Simulation summary

Q: What does r2SCAN+U give for KCe(SO4)2 in P-1?
A: The atomic volume is 13 A^3/atom.

Task: estimate the r²SCAN result for Rb2K2Hg2O in C2/m.
Answer: atomic volume 36 A^3/atom

Q: What does r²SCAN give for Zr7Co2Au2 in Imm2?
A: The atomic volume is 20 A^3/atom.

Q: What does r²SCAN give for Li2SrCu2P2 in R-3m?
A: The atomic volume is 16 A^3/atom.

Q: What does r2SCAN+rVV10 give for Rb2YPuS4 in P2/m?
A: The atomic volume is 28 A^3/atom.

Q: What does r²SCAN give for FeNiGa in P3m1?
A: The atomic volume is 12 A^3/atom.

Q: What does r²SCAN give for SrRh6Sb3As in P-6m2?
A: The atomic volume is 18 A^3/atom.

Q: What does r²SCAN give for Cs2KRuOF5 in I4mm?
A: The atomic volume is 19 A^3/atom.

Task: estimate the r2SCAN+rVV10 result for In3ThI7 in Cm.
Answer: atomic volume 43 A^3/atom

Q: What does r2SCAN+rVV10 give for TlPb2PuCl8 in Pmmm?
A: The atomic volume is 28 A^3/atom.

Task: estimate the r²SCAN result for CaLaAu2 in Amm2.
Answer: atomic volume 26 A^3/atom

Q: What does r²SCAN give for ThNiAl4Si2 in P4/mmm?
A: The atomic volume is 17 A^3/atom.

Q: What does r²SCAN give for Ag7In2Ga2 in C2/m?
A: The atomic volume is 19 A^3/atom.

Task: estimate the r2SCAN+rVV10 result for SrUI6 in C2/c.
Answer: atomic volume 46 A^3/atom

Task: estimate the r²SCAN result for Y2PtB10 in Pbam.
Answer: atomic volume 10 A^3/atom

Task: estimate the r²SCAN result for Ba2CuO2F2 in I4/mmm.
Answer: atomic volume 16 A^3/atom